## cubic NaK2As (space group F-43m, no. 216)
r2SCAN results
density ρ: 2.562 g cm⁻³
mean distance to the closest neighbouring atom: 3.334 Å
lattice parameter a: 7.700 Å
mean distance d_avg of the 8 nearest atoms from the As site: 3.334 Å

## tetragonal InCr4 (space group I4/m, no. 87)
MACE-MPA-0 (machine-learned potential) results
lowest zone-center optical phonon frequency (negative if imaginary): 141.8 1/cm

## Pb2HfTiO6 (space group Imm2), at 8 GPa
HSE06 results
atomic volume: 13.3 Å³ per atom

## spinel Ti2MgO4, uniaxial strain ε = -1% along [001]
r²SCAN-L results
density of electronic states g(E) within roughly 0.4 eV on either side of the Fermi level: 0.620 states/eV per atom
ΔE vs. the undeformed cell: 0.488 meV/atom
σ_uniaxial (tensile > 0): -1.375 GPa